{"compound": "orthorhombic Mo2O4(P2O7)", "space_group": "Pnma", "system": "N_O, 4c position, (x, y, z) = (0.41, 0.25, 0.86)", "method": "r2SCAN with HSE06 band edges", "transition level above valence band (+1/0) [eV]": 0.41, "transition level below conduction band (+1/0) [eV]": 3.81, "transition level above valence band (0/-1) [eV]": 2.21, "transition level below conduction band (0/-1) [eV]": 2.01}
{"compound": "rhombohedral sodium hexachloropalladate (Na2PdCl6)", "space_group": "R-3", "method": "r2SCAN+rVV10", "exfoliation energy [meV/Å²]": 13.5, "exfoliation energy [meV/atom]": 57, "layer ionisation energy [eV]": 8.21, "layer electron affinity [eV]": 6.09, "layer thickness between outermost nuclei [Å]": 2.72}
{"compound": "tetradymite (Bi2Te2S)", "system": "Sn_Bi", "method": "r2SCAN+rVV10 with HSE06 band edges", "remark": "further charges may be stable", "transition level above valence band (+1/-1) [eV]": 0.39, "transition level below conduction band (+1/-1) [eV]": 0.39}
{"compound": "orthorhombic SrIr2B2 (111) surface", "space_group": "Fddd", "system": "terminated by Sr over B", "method": "r²SCAN", "surface energy [J/m2]": 1.30}
{"compound": "triclinic Hf7ZrO16 (001) surface", "space_group": "P1", "system": "terminated by 2 O over 2 O, 2 Hf and HfZr, from the bulk band edges", "method": "r²SCAN", "ionization energy [eV]": 7.88}
{"compound": "wurtzite gallium(III) nitride", "system": "(H_i + Va_N) complex", "method": "HSE06", "binding energy (positive if they attract) (v_N(+1) + H_i(-1) → v_N–H_i(0)) [eV]": 1.89}
{"compound": "orthorhombic Ga5P3Se3", "space_group": "Pmm2", "system": "Va_P, growth environment most conducive to this defect, lattice site 1c (0.5, 0, 0.75)", "method": "r2SCAN with HSE06 band edges", "remark": "further charges may be stable", "formation energy with Fermi level in mid gap [eV]": 2.45}
{"compound": "orthorhombic silver thioarsenate (Ag3AsS4)", "space_group": "Pmn2_1", "system": "Ni_As, at the allowed chemical potentials that minimize its formation energy", "method": "r2SCAN with HSE06 band edges", "formation energy with Fermi level in mid gap [eV]": 1.88}
{"compound": "orthorhombic Ru2Si (001) surface", "space_group": "Pnma", "system": "terminated by Ru over Si", "method": "r²SCAN", "surface energy [J/m2]": 2.47}
{"compound": "orthorhombic ZnBeTe2 (100) surface", "space_group": "Pmn2_1", "system": "terminated by ZnBeTe2 over ZnBeTe2, from the bulk band edges", "method": "r2SCAN+rVV10", "electron affinity [eV]": 3.04}
{"compound": "zircon-type ZrSiO4", "system": "F diffusing interstitially, q = +1", "method": "RPA+ on r2SCAN's orbitals", "remark": "At the highest saddle the closed shell isn't the lowest electronic state; this method missed its lab check", "migration barrier (along [0 1 0]) [eV]": 1.83}
{"compound": "cubic CoPt3", "space_group": "Pm-3m", "system": "vacancy-mediated Pt self-diffusion, path: the easiest", "method": "r2SCAN on a learned potential's paths", "migration barrier [eV]": 1.41}